Compound	Space group	Method	Calculated bandgap [eV]	experiment
YZnGa	Immm	DFT (r2SCAN)	0.00	-
Ta2NiPd9	P4/mmm	DFT (r2SCAN)	0.00	-
K2Li3IrO6	C2/m	hybrid DFT (HSE06)	1.25	-
CrWAsO	P4/nmm	hybrid DFT (HSE06)	0.00	-
C20H8O6	I41md	hybrid DFT (HSE06)	2.68	-
KMgCl3	P4/mbm	GW (G0W0@r2SCAN)	8.07	-
Na3ScSi2O7	Pnma	hybrid DFT (HSE06)	5.50	-
Na2IrBr6	P-31m	hybrid DFT (HSE06)	0.55	-
SrNi2Si2 (strontium nickel silicide)	Fddd	DFT (r2SCAN)	0.00	-
Ti-Pd-Zn compound TiPd2Zn3	P4mm	DFT (r2SCAN)	0.00	-
In2ZnTeS3	P2/m	hybrid DFT (HSE06)	1.65	-
C4H12O10Sr	P-1	hybrid DFT (HSE06)	6.13	-
Ca2MnH6 (calcium manganese hydride)	Fm-3m	hybrid DFT (HSE06)	2.14	-
Ta-Pt-Ga compound TaPt6Ga	P4/mmm	DFT (r2SCAN)	0.00	-
CsPbPSe4	Pnma	hybrid DFT (HSE06)	2.35	band gap = 2.08 eV (orthorhombic)
RbAg2CeCl8	P-1	hybrid DFT (HSE06)	0.43	-